1. 3R-CaSi2 (space group R-3m): DFT-r2SCAN density of states N(E) averaged over approximately E_F ± 0.2 eV 0.185 states/eV per atom, Fermi velocity averaged over the Fermi surface 3.975 10⁵ m/s
2. Pd(001) slab (space group Fm-3m), 13.6 Å film: DFT-PBEsol surface energy 1.89 J/m²; vs lab value: Pd (fcc, Fm-3m): mean surface energy 2.1 J/m²
3. ThCr2Si2-type BaPd2As2(100) slab, 6.7 Å film: DFT-PBEsol density of states N(E) averaged over approximately E_F ± 0.2 eV 0.551 states/eV per atom
4. Cu2Sb2Se5 (space group P-3m1), isolated sheet, 2 layers: PBE+D3(BJ) mean NN distance 2.660 Å, vertical distance between the top and bottom atoms 27.59 Å, average spacing between adjacent layers 15.09 Å
5. Sr2FeH6(111) slab (space group Fm-3m), 8.6 Å film: DFT-PBE (remark: doubtful) surface energy 0.48 J/m²
6. Pb3Sn (space group P63/mmc), (0001) surface, 14.1 Å film: PW91 (remark: doubtful: it includes the strain energy of another functional's geometry) surface energy 0.30 J/m²
7. ordered W0.5Mo0.5N (space group P-3m1), Nb(W), 1 in 9: DFT-PBEsol density of states N(E) averaged over approximately E_F ± 0.4 eV 0.442 states/eV per atom
8. BiSbSe3 (space group R3m): PET-OMAD-S+D3(BJ) (machine-learned potential) G_VRH 24.90 GPa, polycrystalline Young's modulus (Hill) 63.95 GPa, C11 81.53 GPa, C12 27.27 GPa, C13 39.25 GPa, C33 69.58 GPa
9. theta-TaN(11-20) slab, 8.8 Å film: optB86b-vdW density of states N(E) averaged over approximately E_F ± 0.2 eV 0.510 states/eV per atom
10. ZrTiAs2Br2 (space group P2/m): PBE+D3(BJ) density of states N(E) averaged over approximately E_F ± 0.2 eV 0.414 states/eV per atom
11. TaNbAsP(010) slab (space group Imm2), 6.9 Å film: DFT-PBE mean NN distance 2.519 Å, z_max − z_min of the slab's atomic positions 5.634 Å, minimum distance between any two atoms 2.486 Å
12. NbAs (space group I41md), (110) surface, 4.8 Å film: DFT (LDA) surface energy 1.94 J/m²